First-principles data

| Crystal | Symmetry | Method | G_iso [GPa] | Polycrystalline elastic modulus E [GPa] | Isotropic transverse contraction ratio | Second-order elastic constant C11 [GPa] | Second-order elastic constant C12 [GPa] | Second-order elastic constant C13 [GPa] | observed |
|---|---|---|---|---|---|---|---|---|---|
| Ag | Fm-3m | rVV10 | 26.4 | 72.4 | 0.370 | 112 | 83.7 | 83.7 | shear modulus 30 GPa (polycrystal, annealed, commercial purity), Young's modulus 75 GPa (fcc), Poisson's ratio 0.37 (fcc, 298 K), C11 123 GPa, C12 92 GPa (cubic, single crystal, 298 K, adiabatic) |
| CaF2 | Fm-3m | HSE06 hybrid DFT | 41.8 | 107 | 0.285 | 165 | 42.8 | 42.8 | shear modulus 42.7 GPa, Young's modulus 96.5 GPa (single crystal), Poisson's ratio 0.29 (fluorite), C11 165 GPa (single crystal, 220 K), C12 43.98 GPa (single crystal, 298 K) |